Calculated properties

hexagonal WC [P-6m2], freestanding (0001) thin film (t = 1.85 nm), 13-layer slab, W-terminated on both sides by PBEsol on rescaled r2SCAN geometries (remark: this method missed its lab check on elements' work functions) => WF 5.03 eV
cyclopentadienyl adlayer on Si-terminated CoSi₂(111), periodic surface cell of 1.49 square nanometres by rev-vdW-DF2 => eΦ at an adsorbate coverage of 0.7 per nm² 4.62 eV, mean atoms-in-molecules (Bader) net charge per adsorbate at 0.7 per square nanometre -0.67 e, eΦ at an adsorbate coverage of 1.3 per nm² 4.28 eV, mean atoms-in-molecules (Bader) net charge per adsorbate at 1.3 per square nanometre -0.72 e, eΦ at an adsorbate coverage of 2.0 per nm² 4.05 eV, mean atoms-in-molecules (Bader) net charge per adsorbate at 2.0 per square nanometre -0.77 e
CH₃C adlayer on the Mo/N-terminated β-Mo₂N(001) surface, periodic surface cell of 1.08 square nanometres by rev-vdW-DF2 => eΦ at an adsorbate coverage of 0.9 per nm² 3.87 eV, mean atoms-in-molecules (Bader) net charge per adsorbate at 0.9 per square nanometre -0.94 e, eΦ at an adsorbate coverage of 1.9 per nm² 3.66 eV, mean atoms-in-molecules (Bader) net charge per adsorbate at 1.9 per square nanometre -0.95 e, eΦ at an adsorbate coverage of 2.8 per nm² 3.47 eV, mean atoms-in-molecules (Bader) net charge per adsorbate at 2.8 per square nanometre -0.95 e
(100) facet of CoSi, Co/Si-terminated, with adsorbed SiF, periodic surface cell of 1.17 square nanometres by rev-vdW-DF2 => eΦ at an adsorbate coverage of 11.9 per nm² 6.66 eV, mean atoms-in-molecules (Bader) net charge per adsorbate at 11.9 per square nanometre 0.15 e, eΦ at an adsorbate coverage of 12.8 per nm² 6.70 eV, mean atoms-in-molecules (Bader) net charge per adsorbate at 12.8 per square nanometre 0.14 e, eΦ at an adsorbate coverage of 15.4 per nm² 6.84 eV, mean atoms-in-molecules (Bader) net charge per adsorbate at 15.4 per square nanometre 0.12 e
pseudomorphic V/Rh(111), 2 ML by r2SCAN+rVV10 (remark: the slab's magnetism may be an artefact) => work function (WF) 4.56 eV, d_min between first-ML atoms and substrate Rh 2.56 Å, mean Bader charge per first-layer atom 0.52 e, abs(m_s) per atom in the topmost layer, Hirshfeld partitioning 1.07 Bohr magnetons, top-layer ε_d relative to E_F 0.64 eV
hexagonal Pd₂Si [P-62m], freestanding (11-20) thin film (t = 0.65 nm), 10 atomic planes, asymmetric terminations, upper surface ending in Pd and cut 0.44 Å above the next Pd plane by RPBE on rescaled r2SCAN geometries (remark: this method missed its lab check on elements' work functions) => WF (avg. of top and bottom faces) 4.39 eV
adlayer of EtCp on Rh(111), periodic surface cell of 1.57 square nanometres by rev-vdW-DF2 (remark: a forced packing, past saturation) => eΦ at an adsorbate coverage of 3.8 per nm² 3.76 eV, mean atoms-in-molecules (Bader) net charge per adsorbate at 3.8 per square nanometre -0.24 e
an adlayer of atomic P on Al-terminated θ-CuAl2(001), 1.46 nm² cell by rev-vdW-DF2 => eΦ at an adsorbate coverage of 0.7 per nm² 4.34 eV, mean atoms-in-molecules (Bader) net charge per adsorbate at 0.7 per square nanometre -1.84 e
pseudomorphic tantalum on a bare TiN (111) surface terminated by titanium, 3 ML by r2SCAN+rVV10 (remark: the slab's magnetism may be an artefact) => work function (WF) 4.94 eV, d_min between first-ML atoms and substrate Ti 2.86 Å, mean Bader charge per first-layer atom -0.40 e, abs(m_s) per atom in the topmost layer, Hirshfeld partitioning 0.00 Bohr magnetons, top-layer ε_d relative to E_F 1.24 eV
Ir [Fm-3m], free-standing 0.67 nm thick (111) film, 3 atomic layers, with 7.8 O atoms/nm² adsorbed in an ordered layer on the top face by PBEsol on rescaled r2SCAN geometries (remark: this method missed its lab check on elements' work functions) => WF (avg. of top and bottom faces) 5.84 eV
pseudomorphic Nb/Pd(110), 3 ML by r2SCAN+rVV10 (remark: the slab's magnetism may be an artefact) => work function (WF) 3.81 eV, d_min between first-ML atoms and substrate Pd 2.71 Å, mean Bader charge per first-layer atom 0.77 e, abs(m_s) per atom in the topmost layer, Hirshfeld partitioning 0.42 Bohr magnetons, top-layer ε_d relative to E_F 0.76 eV
single Au atom on freestanding 1H-phase NbS₂ monolayer with two S vacancies on opposite faces at nearest sites, adsorbed state, 46-atom supercell of the sheet by rev-vdW-DF2 => vacuum level on the atom's side minus Fermi level 5.95 eV
atomic C adlayer on Al/Rh-terminated RhAl(110), periodic surface cell of 1.01 square nanometres by rev-vdW-DF2 (remark: the surface itself rearranges; at best metastable in rev-vdW-DF2; lies above a mixture of thinner and denser layers in rev-vdW-DF2) => eΦ at an adsorbate coverage of 8.9 per nm² 4.91 eV, mean atoms-in-molecules (Bader) net charge per adsorbate at 8.9 per square nanometre -1.30 e
pseudomorphic Rh/Pd(111), 2 ML by r2SCAN+rVV10 (remark: the program warned about an electronic state; the slab's magnetism may be an artefact) => work function (WF) 5.02 eV, d_min between first-ML atoms and substrate Pd 2.73 Å, mean Bader charge per first-layer atom 0.08 e, abs(m_s) per atom in the topmost layer, Hirshfeld partitioning 1.26 Bohr magnetons, top-layer ε_d relative to E_F -1.83 eV
SiF adlayer on the Ni-terminated δ-Ni₂Si(100) surface (lattice parameters b < a < c), periodic surface cell of 1.05 square nanometres by rev-vdW-DF2 => eΦ at an adsorbate coverage of 7.6 per nm² 5.93 eV, mean atoms-in-molecules (Bader) net charge per adsorbate at 7.6 per square nanometre 0.35 e, eΦ at an adsorbate coverage of 9.6 per nm² 6.40 eV, mean atoms-in-molecules (Bader) net charge per adsorbate at 9.6 per square nanometre 0.31 e, eΦ at an adsorbate coverage of 11.5 per nm² 6.50 eV, mean atoms-in-molecules (Bader) net charge per adsorbate at 11.5 per square nanometre 0.29 e
TiN [Fm-3m], free-standing 0.48 nm diameter [100] nanowire, 8 atoms per repeat, as Ti4N4 by RPBE on rescaled r2SCAN geometries (remark: this method missed its lab check on elements' work functions) => WF 2.61 eV